Computed values

F interstitial in a stack of amorphous HfO2 between two TiN(001) electrodes with 5.2 more O per nm², at interface 1, 2.5 Å away from the last atomic plane of the electrode, 8.6×10¹³ cm⁻² | DFT-HSE06 (remark: one site in one model; includes a wider rearrangement of the stack; only its sign was checked against measurements) | shift of the electron barrier (positive if the effective work function rises): 0.02 eV